First-principles data

r²SCAN on HSE06 geometries predicts that the Mn(Zn) defect in zinc(II) oxide (charge 0, spin 5/2, about C3v symmetry, nucleus: Mn with 4 O at 2.03 to 2.04 Å, part of the defect and with the most spin) has a net spin on the atom (in its Voronoi cell) of 4.561 electrons.
harmonic transition-state theory on r²SCAN+rVV10//rev-vdW-DF2 predicts that the reaction Ru(C6H6)(chd)* → Ru(cyclo[CCHCHCHCHCH])(chd)* + H* on Ru(10-15) precovered with 1.2 chd per nm² (1.69 nm² cell, chd: 1,3-cyclohexadiene) (remark: the same calculation in rev-vdW-DF2 missed its lab check on clean surfaces' barriers; an adsorbate's ring lies on the surface, and has nearly left its metal; may be too fast, as any rise to the separated fragments isn't counted) has a log10 of the forward rate constant in s⁻¹ (200 °C) of 7.2, a log10 of the forward rate constant in s⁻¹ (300 °C) of 8.2 and a log10 of the forward rate constant in s⁻¹ (400 °C) of 8.9.
PBEsol on HSE06 geometries predicts that the Te(P)–Si(Ga) complex in gallium(III) phosphide (charge +1, spin 1/2, about C3v symmetry, nucleus: Si with 3 P at 2.24 Å and 1 Te at 2.87 Å, part of the defect and with the most spin) (remark: this charge is never the stable one) has a net spin on the atom (in its Voronoi cell) of 0.335 electrons.
r²SCAN+rVV10 gives SiMe4 adsorbed on fluorinated anatase TiO2(101), with 5.2 terminal F and 5.2 bridging F per nm² (intact molecule, surface coverage 0.86 nm^-2) (remark: not checked against measurements) an adsorption energy (negative if bound) of -0.35 eV.
PBEsol on r²SCAN geometries predicts that amorphous Ru72B28 with one Ru atom replaced by Ti (averaged over the different sites) (remark: the same calculation in r2SCAN missed its lab check; a learned potential made the glass; some hops differ from the host atom's; only 1 site gave a value; sites were chosen for an easy hop of the host's atom) has an activation energy of the vacancy hop relative to Ru's own (barrier difference less binding) of -0.64 eV.
rev-vdW-DF2 gives an ordered monolayer of the phosphonic acid C11H25O4P (R-PO(OH)2 → RPO3H* + ½ H2, R = 11-hydroxyundecyl) on bare Ni(111) surface (3.21 molecules/nm², 1 per cell) (remark: not checked against measurements; uncertain by about 0.2 μB) a change in the ferromagnetic slab's spin moment on coating of 0.1 μB per molecule.
HSE06-D3(BJ)//r²SCAN+rVV10 predicts that the reaction H2(g) + C2H5* → H* + C2H6(g) (exchange with a surface group; the molecule's H atom bonds to the surface group's C atom, and the rest of the molecule stays on the surface) at a surface Ga atom on otherwise clean GaN(10-10) surface (with an H-terminated N neighbour, 1.32 nm² supercell) (remark: not checked against measurements) has an activation barrier (from the adsorbed state) of 1.20 eV, a transition-state energy (relative to the separated reactants) of 1.01 eV, a reverse barrier (from the adsorbed products) of 1.03 eV and an overall barrier (largest rise from any state to a later one, desorption included) of 1.20 eV.
RPBE on rescaled r²SCAN geometries gives S migration by the interstitial mechanism in Ti5Si3 (P63/mcm) (remark: not checked against measurements; a lower path may have been missed) a migration barrier for diffusion along [001] (without zero-point energy) of 3.10 eV and a migration barrier for diffusion along [001] (with zero-point energy from r2SCAN) of 3.09 eV.
transition-state theory with Eckart tunneling on r²SCAN-D4//ωB97X-D3(BJ) predicts that the gas-phase addition pathway from WO2Cl2 + HF to WO(OH)Cl2F (remark: not checked against measurements; part of the path wasn't followed, so the barrier may be higher; may be far slower at low pressure) has a log10 of the rate constant in cm³ molecule⁻¹ s⁻¹ (100 °C, high-pressure limit) of -15.3, a log10 of the rate constant in cm³ molecule⁻¹ s⁻¹ (200 °C, high-pressure limit) of -14.9, a log10 of the rate constant in cm³ molecule⁻¹ s⁻¹ (300 °C, high-pressure limit) of -14.6 and a log10 of the rate constant in cm³ molecule⁻¹ s⁻¹ (400 °C, high-pressure limit) of -14.4.
ωB97M-V//r²SCAN+rVV10 gives the ligand transfer F* + SiCl4 → Cl* + SiFCl3, which hands Cl to a top Al atom (originally bonded to 2 O and 2 F; already with 1 Cl in place of as many F) on fluorinated α-Al2O3(0001) with 10.2×10¹⁴ F/cm² (in-plane supercell area: 1.37 nm2) (remark: not checked against measurements; other bonds change too; the product has a lower form; the starting surface has a lower form) a reaction energy (from the separated reactants to the separated products) of 2.08 eV and a desorption energy of the gaseous product of 1.77 eV.
HSE06-D3(BJ)//r²SCAN+rVV10 predicts that the reaction C-H* + ZnEt2 → C-ZnEt* + C2H6 (ligand exchange on a hydrogen-ended surface) on hydrogen-terminated diamond(111), with every top C atom carrying one hydrogen atom (0.88 nm² simulation cell) (remark: not checked against measurements) has an adsorption energy before reaction (negative if bound) of -0.53 eV, a reaction energy (from the separated reactants to the separated products) of -0.24 eV, a reaction energy (from the separated reactants to the adsorbed products, before desorption) of -0.50 eV and a desorption energy of the gaseous product of 0.26 eV.
harmonic transition-state theory on r²SCAN+rVV10//rev-vdW-DF2 predicts that the reaction Zr(cyclo[CCHCHCHCH])Cl3* → ZrCl3* + cyclo[CCHCHCHCH]* on Si-terminated ZrSi2(021) (axes c < a < b) (remark: the same calculation in rev-vdW-DF2 missed its lab check on barriers; close to its periodic image, so may depend on the cell's size; DFT didn't follow the whole path) has a log10 of the forward rate constant in s⁻¹ (200 °C) of 0.9, a log10 of the forward rate constant in s⁻¹ (300 °C) of 2.9, a log10 of the forward rate constant in s⁻¹ (400 °C) of 4.2 and a log10 of the backward rate constant in s⁻¹ (300 °C, per site at unit coverages) of 2.3.